Calculated properties

HSE06 gives tetragonal Pb15CrS32 [I4] a volumetric mass density of 6.06 g cm⁻³ and an energy relative to competing phases of 85 meV/atom.
r2SCAN+U gives Co7CrAs16O48 [C2/m] a volumetric mass density of 5.62 g cm⁻³ and an energy relative to competing phases of 17 meV/atom.
r2SCAN+rVV10 gives monoclinic stannous oxalate [C2/c] a volumetric mass density of 3.68 g cm⁻³, an energy relative to competing phases of 166 meV/atom and a cohesive energy of 5.56 eV per atom.
r2SCAN+rVV10 gives hexagonal Mo3Ir3Pt [P63/m] a volumetric mass density of 17.12 g cm⁻³, an energy relative to competing phases of 85 meV/atom, a cohesive energy of 6.97 eV per atom and a DOS at E_F of 0.76 per eV per atom.
r²SCAN gives orthorhombic ScNiGa2 [Cmcm] a volumetric mass density of 6.60 g cm⁻³, an energy relative to competing phases of -44 meV/atom, a cohesive energy of 4.28 eV per atom and a DOS at E_F of 0.37 per eV per atom.
r2SCAN+U gives monoclinic Ni3Rh2O6 [C2/m] a volumetric mass density of 7.05 g cm⁻³ and an energy relative to competing phases of 121 meV/atom.
Experiment gives Ta3P (P42/n) a density of 14.746 g/cm³ (X-ray). r2SCAN+rVV10 predicts that tetragonal Ta3P [I-42m] has a volumetric mass density of 14.75 g cm⁻³, an energy relative to competing phases of 40 meV/atom, a cohesive energy of 7.79 eV per atom and a DOS at E_F of 0.59 per eV per atom.
r2SCAN+rVV10 gives monoclinic Sc6Sb5Se [C2/m] a volumetric mass density of 5.45 g cm⁻³, an energy relative to competing phases of 2 meV/atom, a cohesive energy of 4.75 eV per atom and a DOS at E_F of 0.23 per eV per atom.